Simulation summary

At the PET-MAD, in a cluster expansion on structures that the potential relaxed and DFT didn't level, orthorhombic intermetallic YCu₂Al₅ [Immm] (pair: Al Cu) shows an order–disorder transition temperature from an MLIP-based cluster expansion of 3260 K, an antisite fraction at 1000 K from an MLIP-based cluster expansion of 0.2 % and an E_ord (MLIP-CE) of 153 meV/atom.
According to PET-MAD, in a cluster expansion on structures that the potential relaxed and DFT didn't, tetragonal intermetallic NbRh [P4/mmm] has an order–disorder transition temperature from an MLIP-based cluster expansion of 2070 K, a temperature for complete loss of chemical long-range order from an MLIP cluster expansion (CE) of 2380 K, an antisite fraction at 1000 K from an MLIP-based cluster expansion of 0.2 % and an E_ord (MLIP-CE) of 152 meV/atom.
At the PET-MAD, in a cluster expansion on structures that the potential relaxed and DFT didn't level, monoclinic HgAg₂GeS₄ [Pc] (pair: Ag Hg) shows an order–disorder transition temperature from an MLIP-based cluster expansion of 350 K, a temperature for complete loss of chemical long-range order from an MLIP cluster expansion (CE) of 640 K, an antisite fraction at 1000 K from an MLIP-based cluster expansion of 63.4 % and an E_ord (MLIP-CE) of 13 meV/atom.
According to PET-MAD, in a cluster expansion on structures that the potential relaxed and DFT didn't, trigonal NaGeSbTe₃ [P3m1] (pair: Ge Sb) has an order–disorder transition temperature from an MLIP-based cluster expansion of 290 K, a temperature for complete loss of chemical long-range order from an MLIP cluster expansion (CE) of 300 K, an antisite fraction at 1000 K from an MLIP-based cluster expansion of 50 % and an E_ord (MLIP-CE) of 7 meV/atom.
At the PET-MAD, in a cluster expansion on structures that the potential relaxed and DFT didn't level, monoclinic Zn₂Li₃SbO₆ [C2/m] (pair: Li Zn) shows an order–disorder transition temperature from an MLIP-based cluster expansion of 390 K, a temperature for complete loss of chemical long-range order from an MLIP cluster expansion (CE) of 1450 K, an antisite fraction at 1000 K from an MLIP-based cluster expansion of 50.5 % and an E_ord (MLIP-CE) of 14 meV/atom.
According to PET-MAD, in a cluster expansion on structures that the potential relaxed and DFT didn't, stannite SnCdCu₂Se₄ (pair: Cd Cu) has an order–disorder transition temperature from an MLIP-based cluster expansion of 550 K, a temperature for complete loss of chemical long-range order from an MLIP cluster expansion (CE) of 1940 K, an antisite fraction at 1000 K from an MLIP-based cluster expansion of 50.5 % and an E_ord (MLIP-CE) of 14 meV/atom.